Simulation summary

Formula, Symmetry, Case, Method, Result
NbZrHfN₃, "C2, #5", "O_N center (site 1 of 3), 1 in 15", GGA-PBE, a 5.513 Å; unit-cell edge length b 9.684 Å; lattice parameter c 3.191 Å; mean dopant–neighbour distance over the 6 closest atoms 2.386 Å; volumetric strain based on volume per atom 0.414 %
SnTiS₄, "Imma, #74", -, GGA-PBE, a 6.980 Å; unit-cell edge length b 7.435 Å; lattice parameter c 10.38 Å; theoretical density 3.633 g/cc; mean nearest-neighbor separation 2.482 Å; shortest interatomic distance 2.442 Å